Calculated properties

With EAM (force field), we obtain for Fe8Co4NiPd3 [Pmm2, #25] an atomic volume of 12.2 Å³ per atom.
With WC, we obtain for the (010) InGaAlP3 surface [Cm, #8] (7.9 Å thick) a CBM depth below vacuum of 4.09 eV.
With DFT-LDA, we obtain for an oxygen-for-fluorine substitution (1-fold site) in CdTiH3F3 [Pmmm, #47] (16.7% O-doped) (remark: doubtful) a DOS near EF (about ±0.4 eV) of 0.074 states/eV per atom.
With GGA-PBE, we obtain for an antimony-for-selenium substitution in ordered CdSe0.5Te0.5 [P-4m2, #115] (12.5% Sb-doped) (remark: doubtful) a total magnetic moment per cell of 0.197 Bohr magnetons and a largest local spin magnetic moment μ_spin of 0.074 Bohr magnetons.